Calculated properties

* Ni5Cu7 (#156), (0001) biaxial strain, ε = -1.2%: DFT-PBEsol electronic DOS in a window of about ±0.4 eV centered on the Fermi energy 0.928 states/eV per atom, spin polarisation near the Fermi level -32.13 %, highest spin moment of any atom 0.438 μB, E_strained − E_unstrained 4.258 meV per atom, average in-plane stress (tensile positive) -5.037 GPa
* Y2V2O7 (#227), (111) biaxial strain, ε = +0.75%: DFT-r2SCAN electronic DOS in a window of about ±0.4 eV centered on the Fermi energy 0.293 states/eV per atom, spin polarisation near the Fermi level 99.87 %, highest spin moment of any atom 1.093 μB, E_strained − E_unstrained -15.92 meV per atom, average in-plane stress (tensile positive) 3.066 GPa
* Mo4NiGaS8 (F-43m), on the lattice of Cr4NiGaS8: vdW-DF electronic DOS in a window of about ±0.4 eV centered on the Fermi energy 0.461 states/eV per atom
* HfZr6In (#38), -1.6% uniaxial strain parallel to [001]: HSE12s electronic DOS in a window of about ±0.4 eV centered on the Fermi energy 0.992 states/eV per atom
* ZrW2 (#194): DFT-r2SCAN electronic DOS in a window of about ±0.4 eV centered on the Fermi energy 0.520 states/eV per atom, G_Hill 88.59 GPa, isotropic Young's modulus in the Voigt–Reuss–Hill (VRH) scheme 234.5 GPa, C11 358.9 GPa, C12 156.1 GPa, C13 153.8 GPa
* WPd3 (#221): DFT (LDA) electronic DOS in a window of about ±0.4 eV centered on the Fermi energy 1.410 states/eV per atom
* U2RuGa8 (P4/mmm), +2.4% uniaxial strain along [001]: mBEEF (remark: not the ground state) electronic DOS in a window of about ±0.4 eV centered on the Fermi energy 0.789 states/eV per atom, spin polarisation near the Fermi level 36.47 %, highest spin moment of any atom 2.107 μB
* Lu6O3N2 (#12), (100) biaxial strain, ε = +0.75%: DFT-r2SCAN electronic DOS in a window of about ±0.4 eV centered on the Fermi energy 0.332 states/eV per atom, E_strained − E_unstrained 1.556 meV per atom, average in-plane stress (tensile positive) 2.308 GPa